Computed values

With r2SCAN molecular dynamics, we obtain for the recoil ejection of TiO from the surface of initially bare TiN(100), then modified (N replaced by O: 1.4 per nm²) (kick along the outward normal to the group TiO as a whole with ligands that it shared with its neighbours, which has 4 Ti-N and 4 O-Ti bonds to the surface and whose Ti lies 0.20 Å below the highest atom, 0.71 nm² cell at 0 K, one trajectory after a recoil of 11.17 eV) a TiO displacement along the outward normal at t = 109.96 fs of 3.54 angstrom and a TiO displacement along the outward normal at t = 139.62 fs of 4.03 angstrom.